## calcite-type scandium orthoborate, point defect N(O), 16.7% N
PBE results
lattice parameter along the a axis: 4.811 angstrom
unit-cell parameter c: 15.62 angstrom
mean separation between the doped site and its nearest neighbour (NN): 1.445 angstrom
per-atom volume change ΔV/V_0: 2.375 %

## Mg₂PtAg (P4/mmm)
PBEsol results
lattice parameter along the a axis: 3.116 angstrom
unit-cell parameter c: 6.800 angstrom
volumetric mass density: 8.842 g/cm³
average distance from each atom to its closest neighbor: 2.748 angstrom
shortest interatomic distance: 2.712 angstrom

## aluminium (Al), slab model of the (110) surface, about 7 Å thick
PBEsol results
lattice parameter along the a axis: 2.838 angstrom
cell length b: 4.014 angstrom
average distance from each atom to its closest neighbor: 2.772 angstrom
out-of-plane distance between the outermost atoms: 5.515 angstrom

## SnGe₂Si₅ (R3m)
PBE results
lattice parameter along the a axis: 4.022 angstrom
unit-cell parameter c: 39.47 angstrom

## LaAgO2 (R-3m)
PBE results
lattice parameter along the a axis: 3.837 angstrom
unit-cell parameter c: 18.54 angstrom

## MoSeTe (P6̄m2), point defect P(Se), 1 in 8
PBE+D3(BJ) results
lattice parameter along the a axis: 3.384 angstrom
unit-cell parameter c: 12.97 angstrom
mean dopant–neighbour distance over the 3 closest atoms: 2.431 angstrom
per-atom volume change ΔV/V_0: -1.749 %

## Ga3As2Sb (P3m1)
PBE results
lattice parameter along the a axis: 4.188 angstrom
unit-cell parameter c: 10.26 angstrom
volumetric mass density: 5.125 g/cm³
average distance from each atom to its closest neighbor: 2.526 angstrom
shortest interatomic distance: 2.494 angstrom

## Sc₆NiTe₂ (P31m), point defect Se(Te), 1 in 6
PBEsol results
lattice parameter along the a axis: 7.646 angstrom
unit-cell parameter c: 3.663 angstrom
mean dopant–neighbour distance over the 9 closest atoms: 2.920 angstrom
per-atom volume change ΔV/V_0: -1.539 %